Task: estimate the RPBE//rev-vdW-DF2 result for TiBr<sub>4</sub> adsorbed on the Ti-precovered Si-terminated C54-TiSi<sub>2</sub>(111) surface (17.6 Ti/nm²) (surface cell area 1.36 nm²) (remark: the same calculation in rev-vdW-DF2 missed its lab check on clean surfaces; the program warned about an electronic state; it may split as it lands).
Answer: adsorption energy E<sub>ads</sub> (negative = bound) -4.17 eV

Task: estimate the harmonic transition-state theory on r²SCAN+rVV10//rev-vdW-DF2 result for SiFI* dissociation to SiI* + F* on the CoSi(100) surface exposing both Co and Si (remark: the same calculation in rev-vdW-DF2 missed its lab check on barriers; the slab's lower magnetic state isn't used).
Answer: log10 k<sub>fwd</sub> (s⁻¹) at 200 °C 4.2, log10 k<sub>fwd</sub> (s⁻¹) at 300 °C 5.7, log10 k<sub>fwd</sub> (s⁻¹) at 400 °C 6.7 and log10(k<sub>rev</sub>/s⁻¹) at 300 °C, per site at unit coverages 7.3

Q: What does HSE06 on r²SCAN geometries give for a Ga atom (neighbours O at 1.82, 1.85 and 1.86 Å; nearest metal Ga at 3.04 Å; 1.83 Å from the defect) with the most spin in its sphere at an O vacancy holding one H (charge 0; as H on metal; the missing O was bonded to 1 Ga and 3 Zn; nearest metals Zn at 1.4 Å, Ga at 1.8 Å, Ga at 3.2 Å, Zn at 3.4 Å and Ga at 3.6 Å) in a-In–Ga–Zn–O with cation ratio In:Ga:Zn = 1:3:2 (remark: a learned potential made the glass; this form is never the stable one in HSE06)?
A: The s-orbital spin population in the atom's PAW sphere is 0.085 electrons, the p spin population ρ<sub>p</sub> inside the atom's PAW sphere is 0.106 electrons and the net spin of d character in the atom's projector augmented-wave sphere is 0.010 electrons.

Q: What does PBE0-D3(BJ)//ωB97X-D3(BJ) give for the reaction C<sub>2</sub>F<sub>5</sub>(g) + e⁻ → CF<sub>3</sub>CF⁺(g) + F⁻(g) + e⁻ (parent molecule: pentafluoroethyl radical) (remark: not checked against measurements)?
A: The 0 K thermochemical threshold energy is 11.94 eV.